DFT results

crystal & space group & system & theory & remark & isotropic ⁴³Ca hyperfine coupling a [MHz] & anisotropic ⁴³Ca hyperfine constant b (A∥ = a + 2b) [MHz] \\
\hline
wurtzite AlN & - & Li-Ca pair (Li$_{\mathrm{Al}}$–Ca$_{\mathrm{Al}}$), charge 0, spin 1/2, about C1 symmetry, nucleus: Ca with 5 N at 2.21 to 2.89 Å, part of the defect, 2.48 Å from the atom with the most spin & DD-PBE0 on HSE06 geometries & the isotropic part lacks core polarization & -5.14 & -1.50 \\
monoclinic HfO$_{2}$ & P2$_{1}$/c & Hf-site Ca (Ca$_{\mathrm{Hf}}$), charge -1, spin 1/2, about C1 symmetry, nucleus: Ca with 7 O at 2.20 to 2.41 Å, part of the defect, 2.28 Å from the atom with the most spin & r²SCAN on HSE06 geometries & this charge is never the stable one; the isotropic part lacks core polarization & 2.36 & -0.25 \\
sapphire (Al$_{2}$O$_{3}$) & - & Ca-Ca pair (Ca$_{\mathrm{Al}}$–Ca$_{\mathrm{Al}}$), charge -1, spin 1/2, about C1 symmetry, nucleus: Ca with 6 O at 2.08 to 2.34 Å, part of the defect, 2.12 Å from the atom with the most spin & DD-PBE0 on HSE06 geometries & the isotropic part lacks core polarization & -14.1 & -4.15 \\
m-O$_{2}$Zr & - & Ca-C pair (Ca$_{\mathrm{Zr}}$–C$_{\mathrm{O}}$), charge -1, spin 1/2, on the O site with 3 Zr at a mean 2.09 Å, about C1 symmetry, nucleus: Ca with 6 O at 2.21 to 2.42 Å, part of the defect, 2.99 Å from the atom with the most spin & PBEsol on HSE06 geometries & the isotropic part lacks core polarization & 0.50 & -0.07 \\